First-principles data

Crystal, Space group, Case, Theory, Remark, Result, observed
VGeSb, I4mm, -, DFT-HSE06, -, E_form 0.0 eV/atom, -
AgMo3, Pm-3n, -, DFT-PBEsol, -, E_form 0.4 eV/atom, -
CInTiW, P-6m2, -, DFT-r2SCAN, -, density of states N(E) averaged over approximately EF ± 0.2 eV 0.460 states/eV per atom, -
Al2As2Ga3Sb3, R3m, -, SCAN+rVV10, -, me* 0.05 mₑ, -
Cd4SSe3, R3m, -, evGW@r2SCAN, -, calculated minimum direct band gap 1.695 eV, -
CGeSn, P3m1, -, rVV10, -, calculated energy band gap 0.0 eV, -
Gd3OSc, Pm-3m, at 4.5 GPa, DFT-PBEsol, not the ground state, a-axis lattice constant 4.734 angstrom; volumetric mass density 8.340 g/cm^3; average nearest-neighbour interatomic distance 2.563 angstrom; shortest O nearest-neighbour distance 2.367 angstrom; maximum first-shell O–neighbour separation r_max 2.367 angstrom; ΔV/V0 -5.686 %, -
lead selenide, P6_3/mmc, -, PET-OMAD-S (machine-learned potential), -, C44 36.10 GPa; Poisson's ratio (Hill) 0.304; longitudinal wave velocity of the polycrystalline aggregate 2.982 km s⁻¹; aggregate shear-wave velocity VS 1.583 km s⁻¹; Debye temperature (elastic) 171.8 K, "PbSe (Fm-3m): Poisson's ratio = 0.29 (300 K, from measured sound speeds, ultrasonic pulse-echo), longitudinal speed of sound = 3200 m/s, or 3.2 km/s (300 K, ultrasonic pulse-echo); PbSe (NaCl type, Fm-3m): transverse speed of sound = 1760 m/s; PbSe (cubic, Fm-3m): Debye temperature = 138 K (single crystal)"
CaAs2O6, P-31m, -, DFT (LDA), -, mean atomic volume 11 Å^3/atom, -
tetragonal perovskite barium titanate, -, -0.8% biaxial strain in the (110) plane, DFT-r2SCAN, -, a-axis lattice constant 3.964 angstrom; c lattice constant 4.080 angstrom; volumetric mass density 6.040 g/cm^3; average nearest-neighbour interatomic distance 2.085 angstrom; shortest Ti nearest-neighbour distance 1.831 angstrom, "unstrained BaTiO3 (P4mm): density = 6.017 g/cm³; unstrained BaTiO3 (tetragonal perovskite, P4mm): a = 3.99, c = 4.04 Å"
AuF6NO2, P2/m, -, HSE06+D3(BJ), -, calculated energy band gap 4.3 eV, -
HfNTi2, Cmmm, -, PBEsol+DMFT, -, max. long-lived d moment (PM state) 0.063 Bohr magnetons; largest instantaneous d-shell moment m_inst 1.572 Bohr magnetons; ratio of the quasiparticle effective mass to the band mass 1.116, -